Computed values

crystal & case & method & remark & result \\
\hline
bare Si(001)-2×1 & band of the antisymmetric Si-Cl stretch of Cl bonded to Si (2 modes per cell) at the reacting site after the step SiHCl3(g) → SiCl3* + H* (at the two atoms of one dimer (bare Si and bare Si)), 2.4 nm² per periodic cell & PBEsol & not checked against measurements; the product may have lower forms & infrared intensity (per cell, field normal to the surface) 36 km/mol \\
InGaZnO$_{4}$ in a low-density amorphous state at 5.24 g/cm³ & In atom (bonded to 5 O; 2.87 Å from the defect) at interstitial H (charge -1; as a hydroxyl; nearest metals Zn at 2.4 Å, In at 2.7 Å, Zn at 2.8 Å, In at 2.9 Å and In at 2.9 Å) & r2SCAN & such values missed their lab check, which had only other elements; a learned potential made the glass; it may ionize in a larger cell; metals trap two of the electrons, and in HSE06 such forms are almost never as stable as charge +1 & quadrupole coupling C_Q of ¹¹⁵In -251 MHz; field-gradient asymmetry η 0.71 \\
gas-phase reaction SiMe2(OMe)2 + H2O → SiMe2(OH)(OMe) + MeOH & - & ωB97M-V//PBE0-D3(BJ) & not checked against measurements & reaction enthalpy at 298 K 4.6 kJ/mol; Gibbs energy of reaction at 298 K and 1 bar -1 kJ/mol; Gibbs energy of reaction at 500 K and 1 bar -6 kJ/mol; Gibbs energy of reaction at 700 K and 1 bar -12 kJ/mol \\
electron-attachment-induced fragmentation of gaseous Te(OH) into OH⁻ and a neutral tellurium atom & - & ωB97M-V//ωB97X-D3(BJ) & not checked against measurements & thermochemical threshold energy at 0 K 0.90 eV \\